First-principles data

crystal, case, method, remark, result
the gas-phase dissociative ionization e⁻ + ReO2Me → Re(O)Me + O⁺ + 2 e⁻, -, r²SCAN-D4//ωB97X-D3(BJ), not checked against measurements, thermochemical threshold energy at 0 K 20.79 eV
hexagonal wurtzite Al0.75Sc0.25N(0001) slab between the N-terminated (111) surfaces of two ZrN electrodes shorted together, "8 cation planes thick, ordered alloy with zigzag chains of the rarer cation, rock-salt ZrN strained to fit the film, single domain", r²SCAN+rVV10, not checked against measurements, mean out-of-plane polar cation-anion offset in the bulk 0.55 Å
gas-phase reaction CuCl(OH2) → CuCl + H2O, -, ωB97M-V//PBE0-D3(BJ), this method missed its lab check, bond dissociation enthalpy at 298 K 111.1 kJ/mol; Gibbs energy of reaction at 298 K and 1 bar 74 kJ/mol; Gibbs energy of reaction at 500 K and 1 bar 49 kJ/mol; Gibbs energy of reaction at 700 K and 1 bar 24 kJ/mol
Y3Al5O12 garnet, "Ti_i, in the growth that favours it most, with chemical potentials relative to the elements of -0.41 eV for Ti", r²SCAN with HSE06 band edges, a lower state may be missing; not checked against measurements, formation energy with Fermi level at valence band top (charge +2) -3.69 eV; formation energy with Fermi level at valence band top (charge +1) 1.62 eV; formation energy with Fermi level at valence band top (charge 0) 7.19 eV